Formula	Symmetry	System	Theory	Remark	Result	lab value
SrLa$_2$InN	P4/mmm, no. 123	-	r2SCAN+D3(BJ)-ATM	-	near-Fermi-level density of states (DOS, window half-width ≈ 0.4 eV) 0.493 states/eV per atom	-
MnAgIn$_2$Se$_4$	I-42m, no. 121	neutral In vacancy defect ($\mathrm{Vac_{In}}$), supercell of 32 atoms	DFT (LDA)	-	near-Fermi-level density of states (DOS, window half-width ≈ 0.4 eV) 0.177 states/eV per atom; spin polarization ratio near the Fermi energy -39.91 %; M$_{tot}$ per cell 19.34 μB; maximum site-projected spin moment 4.330 μB	-
NaSr$_2$Ta$_3$O$_9$	P-3m1, no. 164	-	DFT (LDA)	-	near-Fermi-level density of states (DOS, window half-width ≈ 0.4 eV) 0.187 states/eV per atom	-
SnZrNb2S8	P3m1	Cu substituting for Sn, 1 in 4	DFT (LDA)	-	near-Fermi-level density of states (DOS, window half-width ≈ 0.4 eV) 0.443 states/eV per atom	-
manganese disulfide (MnS$_2$)	Pm, no. 6	-	DFT-HSE06	-	near-Fermi-level density of states (DOS, window half-width ≈ 0.4 eV) 0.057 states/eV per atom; maximum site-projected spin moment 3.240 μB	MnS2 (pyrite, Pa-3): ordered moment 5 μB (for Mn)
MgZr$_3$Pt$_2$PdIn$_2$	Cm, no. 8	neutral In-on-Zr antisite ($\mathrm{In_{Zr}}$) (13-fold site), supercell of 27 atoms	DFT-HSE06	-	near-Fermi-level density of states (DOS, window half-width ≈ 0.4 eV) 0.369 states/eV per atom	-
Hf$_2$Zr$_2$TaS$_{10}$	P-3m1, no. 164	neutral O interstitial defect ($\mathrm{O_{i}}$), supercell of 45 atoms	DFT-r2SCAN	-	near-Fermi-level density of states (DOS, window half-width ≈ 0.4 eV) 0.195 states/eV per atom	-
Ru$_3$CuAl$_4$	Pmmm, no. 47	neutral Ru vacancy defect ($\mathrm{Vac_{Ru}}$) (14-fold site), supercell of 32 atoms	optPBE-vdW	-	near-Fermi-level density of states (DOS, window half-width ≈ 0.4 eV) 0.353 states/eV per atom	-
Ag$_{12}$Zn$_3$Al	P4/mmm, no. 123	-	DFT-r2SCAN	-	near-Fermi-level density of states (DOS, window half-width ≈ 0.4 eV) 0.283 states/eV per atom	-
SrPdSb	P6$_3$/mmc, no. 194	neutral B interstitial defect ($\mathrm{B_{i}}$), supercell of 24 atoms	AM05	doubtful	near-Fermi-level density of states (DOS, window half-width ≈ 0.4 eV) 0.350 states/eV per atom	-
Sr$_2$Pt$_4$CuAl$_3$	P-4m2, no. 115	Ni on the Cu site ($\mathrm{Ni_{Cu}}$), 1 of 4 replaced	HSEsol	-	near-Fermi-level density of states (DOS, window half-width ≈ 0.4 eV) 0.380 states/eV per atom	-
Mo$_6$SnSe$_8$ Chevrel phase	-	neutral Mo vacancy defect ($\mathrm{Vac_{Mo}}$), supercell of 30 atoms	DFT-HSE06	-	near-Fermi-level density of states (DOS, window half-width ≈ 0.4 eV) 0.282 states/eV per atom	-